{"compound": "LiLuO2", "space_group": "Pnma", "method": "PBEsol, quasi-harmonic to first order", "α_c (300 K, PBEsol) [ppm/°C]": 12.1}